DFT results

bare W(110), RuO4 adsorbed, 1.13 nm² cell / r2SCAN+rVV10 (remark: a lower, reacted state exists) / shortest distance from the molecule's O to the surface's W: 1.83 Å / shortest distance from the molecule's Ru to the surface's W: 2.57 Å / elongation of the molecule's most stretched Ru-O bond on adsorption: 20 % / net Bader charge of the adsorbed molecule: -2.88 e